Simulation summary

We ran r2SCAN+rVV10 on the reaction [C6H5N]H* + Y(MeCp)3 → [C6H5N]Y(MeCp)2* + MeCpH (Y(MeCp)3 = tris(methylcyclopentadienyl)yttrium) at a full inhibitor layer of aniline (bound by aniline + OH* → C6H6N* + H2O; 4.2 per nm²), less one molecule per cell, on amorphous HfO2 with 6.7 OH per 100 Å² of surface (slab cell with a surface area of 1.19 nm²) (remark: not checked against measurements; one patch of a glass that a learned potential made) and found that its reaction energy (from the separated reactants to the adsorbed products) is 0.43 eV.
We ran transition-state theory on rev-vdW-DF2//r2SCAN+rVV10 on the reaction [C4H3S]* + Mo(CO)6 → [C4H3S]Mo(CO)5* + CO at a full inhibitor layer of thiophene (bound by thiophene → C4H3S* + ½ H2; 3.9 per nm²), less one molecule per cell, on pristine (100) surface of TiN (cell footprint 1.78 nm², gas pressure set to 10 Pa) (remark: not checked against measurements; from a constrained structure, not a true saddle; with estimated vibrations) and found that its Arrhenius activation energy of the reaction from the adsorbed state (250 °C) is 1.91 eV, its log10 of the rate constant of the reaction from the adsorbed state in s⁻¹ (250 °C) is -5.3 and its log10 of the reaction probability per collision (250 °C) is -16.8.
When bis(acetylacetonato)dicarbonylruthenium adsorbed on a full inhibitor layer of acetylacetone (enol) (bound by Hacac → C5H7O2* + ½ H2; 2.5 per nm²) on clean ruthenium (0001) surface (cell footprint 1.57 nm², gas pressure set to 10 Pa) is calculated with transition-state theory on optB88-vdW//r2SCAN+rVV10 (remark: not checked against measurements; the adsorbed precursor has a lower state, perhaps behind a barrier; the inhibitors move aside, over an unknown barrier; with estimated vibrations), the log10 of the equilibrium fractional coverage by the intact molecule, ignoring reactions (250 °C) is -6.4.
When the reaction Mo(PhEt)2 → C16H19Mo* + H* (by C-H scission; Mo(PhEt)2 = bis(ethylbenzene)molybdenum) at a full inhibitor layer of butanethiol (bound by BuSH → C4H9S* + ½ H2; 6.1 per nm²), less one molecule per cell, on clean tungsten (110) surface (slab cell with a surface area of 1.48 nm²) is calculated with r2SCAN+rVV10 (remark: not checked against measurements; a structure isn't fully relaxed; an unconfirmed saddle; the reference layer relaxed to a lower form), the transition-state energy (relative to the separated reactants) is 1.06 eV and the shift of the transition-state energy by the inhibitor (inhibited less uninhibited surface, each at its best site) is 4.96 eV.